Crystal & Symmetry & Case & Theory & Remark & Result \\
\hline
amorphous indium-zinc oxide (1:3 In:Zn) & - & O atom (neighbours Zn at 1.95 Å (which has 4 O), Zn at 2.01 Å (4 O), Zn at 2.02 Å (4 O), In at 2.28 Å (6 O)), pristine structure from quench run 5, 1 eV line broadening, absolute energy scale set by the measured peak of ZnO & r²SCAN with half a core hole & not checked against measurements; a learned potential made the glass & O K-edge XAS peak cross-section (1st of 4 peaks) 1.18 Mb; absolute height of the 2nd of 4 peaks in the oxygen K-edge absorption spectrum 0.80 Mb; O K-edge XANES intensity at the top of peak 3 of 4 (as a cross section) 0.82 Mb; σ$_{abs}$ at the 4th of 4 O K-edge maxima 0.48 Mb \\
α-cristobalite SiO2(101) with 4.9 single silanols per nm² & - & reaction O-Zr(NEtMe)3* → O-Zr(NEtMe)(NMeCHMe)* + HNEtMe (hydrogen transfer between ligands; following O-H* + Zr(NEtMe)4 → O-Zr(NEtMe)3* + HNEtMe; the grafted Zr is bonded to one O and one OH of the surface), 1.63 nm² cell & HSE06-D3(BJ)//r²SCAN+rVV10 & not checked against measurements; other bonds change too & E(separated products) − E(initial state) 1.67 eV; reaction energy to the bound products, pre-desorption 0.46 eV; desorption energy of the gaseous byproduct 1.21 eV \\
HfSiO4 & I41/amd & Fe on Hf's site, in its lowest form at each charge & hybrid DFT (HSE06) & the spin is unsure; the supercell may bias an open shell's anisotropy; not checked against measurements & slope of the defect formation energy versus biaxial strain in the (001) plane (tensile positive) for charge state 0 91 meV/%; strain sensitivity of the defect formation energy under [100] uniaxial tensile stress, signed minimum over orientations (q = 0) 33 meV/%; dE_f/dε for uniaxial stress ∥ [100] (ε > 0 in tension, q = 0, max. over orientations) 54 meV/% \\
Ge segregant at the Σ11 (113)[1$\bar{1}$0] STGB in fcc Rh & - & 1 solute atom per 0.84 nm² & RPBE & the same calculation in r2SCAN missed its lab check & minimum segregation energy over all sites, relative to a substitutional site in bulk Rh (negative if bound) -0.28 eV \\